Calculated properties

B2Co2La (I4/mmm, No. 139), (001) face, spin-unpolarized / DFT-r2SCAN / surface formation energy: 1.59 J/m2
CoNb8O9 (Pmmm) / DFT-r2SCAN / D_calc: 7.12 g/cm3 / cohesion energy: 6.64 eV/atom / DOS at E_F: 0.327 per eV per atom
Pd4Sb (C2/m, No. 12), (221) face / DFT-r2SCAN / electron work function: 4.81 eV
KPdNb7O19 (Pc) / DFT-r2SCAN / modulus of rigidity: 75 GPa / Young's modulus: 192 GPa
IrRu6Sc4Ti4W (Fm-3m, No. 225) / DFT-PBEsol / calculated bandgap: 0.00 eV
Sb3SiTi5 (Pnma, No. 62) / DFT-r2SCAN / V/N: 18.7 Å3/atom
gallium trichloride (C2/m, No. 12) / optB86b-vdW / D_calc: 2.54 g/cm3 / E_compound − E_competing phases: 8 meV atom⁻¹; vs observed: GaCl3 (phase not stated): density = 2.47 g/cm³ (solid)
N4Pd2Ta5 (P63/mmc, No. 194), spin-unpolarized / DFT-r2SCAN / calculated bandgap: 0.00 eV
O4PbZr (P2/c, No. 13) / the study of doping limits (r²SCAN, against HSE06's band edges) / p-type pinning energy relative to the VBM: 0.97 eV / E_C − E_F at the n-type doping limit: -0.08 eV
In17Mo2NbO36Ru (P1, No. 1) / DFT-r2SCAN / D_calc: 6.91 g/cm3 / cohesion energy: 4.79 eV/atom
Br2ClCsRb2 (I4/mmm, No. 139) / r²SCAN+rVV10 / V/N: 40.6 Å3/atom
O7Sr4W (P21, No. 4), (100) face / DFT-r2SCAN / surface formation energy: 0.91 J/m2
sodium trisilicate (C2/c, No. 15) / DFT-HSE06 / calculated bandgap: 6.82 eV
Ag2HgSSe3Sn (Cm, No. 8) / HSE06 with spin-orbit coupling / calculated bandgap: 0.54 eV
Nb2Re3Ta (Cmmm, No. 65), (511) face / DFT-r2SCAN / surface formation energy: 3.45 J/m2
Ca4Na2O10 (P21/c, No. 14) / DFT-HSE06 / calculated E_g (direct): 4.67 eV